- tetragonal Al2GaN4Y (P-42m, #111), on the lattice of InGaAl2N4: HSE computed E_g 3.38 eV
- tetragonal La4PbRh4Si3 (I4mm, #107), on the lattice of Y4Rh4PbSi3: r²SCAN computed E_g 0.00 eV
- cubic HfPd6Sn (Fm-3m, #225): HSE computed E_g 0.00 eV
- InN (F-43m), +1.6% biaxial strain in the (001) plane: r²SCAN computed E_g 0.00 eV; vs measured: unstrained InN (zincblende, F-43m): band gap = 0.61 eV (direct)
- NbZrW (Imma): PBEsol+DMFT computed E_g 0.00 eV
- tetragonal Al3AsN2 (I-4m2, #119): HISS (remark: doubtful) computed E_g 0.73 eV
- monoclinic B3O6Sb (C2, #5): PBE0 computed E_g 6.03 eV
- rhombohedral Br5CuLi4 (R3m, #160): r²SCAN computed E_g 2.04 eV